First-principles data

Crystal  Symmetry  Method  ΔHf [eV/atom]  expt.
KAuO  I4/mmm  PBE  -0.9  -
TiO2  C2/m  r2SCAN  -3.3  TiO2 (phase not stated): formation enthalpy -912 kJ/mol (298 K)
Ti8Ru3Si5  I422  r2SCAN  -0.7  -
CaTl2Pb2  Cmmm  r²SCAN+rVV10  -0.3  -